Calculations on a surface O atom (bonded to H, and to Al of the adsorbate; accepting an H bond from O; 0.9 Å above the adsorbate-free surface's top heavy atom) beside reacted AlEt3 (split into C4H11AlO (with OH from the slab, with no bond to the surface) and C2H5 (on Si)) on OH/H-terminated Si₀.₅Ge₀.₅(100) (OH on Si and H on Ge of each dimer, alternating sides along the row) (θ = 0.82 nm⁻²) with r²SCAN ΔSCF on r²SCAN+rVV10 geometries (remark: its lab check passed, but had no case like this; one random arrangement of the alloy; other products may be lower) yield a binding energy E_b of the oxygen 1s level with respect to the vacuum level of the surface without adsorbates (calibrated to one measured line) of 536.39 eV.

Calculations on an O atom (bonded to Ru) of intact adsorbed RuO4 on bare monoclinic HfO2(001) (coverage 0.95 per nm²) with HSE06 ΔSCF on r²SCAN+rVV10 geometries (remark: its lab check passed, but had no case like this; the surface is metastable, as it has a lower form; a bond of the surface opens; less sure, as electrons probably drifted into a level that the hole pulls down) yield a binding energy E_b of the oxygen 1s level with respect to the vacuum level of the surface without adsorbates (calibrated to one measured line) of 538.08 eV and an O 1s chemical shift referenced to the substrate's own O 1s line of 2.04 eV.

Calculations on a surface O atom (bonded to H and 3 La; 0.5 Å above the adsorbate-free surface's top heavy atom) beside reacted EtSH (split into C2H5S (on La) and H (on O)) on bare hexagonal La2O3(0001) (coverage 0.83 per nm²) with r²SCAN ΔSCF on r²SCAN+rVV10 geometries (remark: its lab check passed, but had no case like this; other products may be lower; a little less sure, as it converged slowly) yield a binding energy E_b of the oxygen 1s level with respect to the vacuum level of the surface without adsorbates (calibrated to one measured line) of 536.06 eV.

Calculations on a surface O atom (bonded to H and Si, and to Ga of the adsorbate; donating an H bond to O; level with the adsorbate-free surface's top heavy atom) beside intact adsorbed GaMe3 on α-quartz SiO₂(101̄0) bearing 7.6 vicinal Si-OH per nm² (θ = 0.76 nm⁻²) with HSE06 ΔSCF on r²SCAN+rVV10 geometries (remark: its lab check passed, but had no case like this) yield a binding energy E_b of the oxygen 1s level with respect to the vacuum level of the surface without adsorbates (calibrated to one measured line) of 538.42 eV and an O 1s chemical shift referenced to the substrate's own O 1s line of 0.33 eV.